Simulation summary

| Formula | Functional | Remark | Binding energy of the free neutral atom to the sheet (positive if bound) [eV] |
|---|---|---|---|
| an adatom of H on free-standing monolayer 2H-MoTe2 | HSE | the same atoms are lower as another defect; not checked against measurements | 0.64 |
| an adatom of Cl on free-standing monolayer 1T-ZrS2 | r²SCAN+rVV10 | not checked against measurements | 0.93 |
| O adatom on free-standing monolayer MoSi2N4 | r²SCAN+rVV10 | not checked against measurements | 2.01 |
| S_ad on free-standing ML 2H-MoSe2 | rev-vdW-DF2 | not checked against measurements | 1.87 |
| an adatom of O on free-standing monolayer PdS2 (pentagonal) | HSE | not checked against measurements | 3.54 |
| intralayer W interstitial in freestanding monolayer 2H-WSe2 under 4% biaxial tensile strain | rev-vdW-DF2 | not checked against measurements | 5.43 |
| interstitial Hf inside the layer in free-standing monolayer 1T-HfS2 | HSE | depends on the cell's size; the same atoms are lower as another defect; not checked against measurements | 3.97 |
| freestanding 1T-PtSe2 monolayer with one Pt adatom | rev-vdW-DF2 | not checked against measurements | 3.59 |
| an adatom of Sb on free-standing monolayer 1T-HfSe2 | HSE | not checked against measurements | 0.28 |
| intralayer W interstitial in free-standing monolayer 2H-WS2 | r²SCAN+rVV10 | the same atoms are lower as another defect; not checked against measurements | 2.56 |
| Mo adatom at the S surface of suspended single-layer Janus 2H-MoSSe | rev-vdW-DF2 | the same atoms are lower as another defect; not checked against measurements | 1.90 |
| Pt adatom on free-standing phosphorene | r²SCAN+rVV10 | not checked against measurements | 5.12 |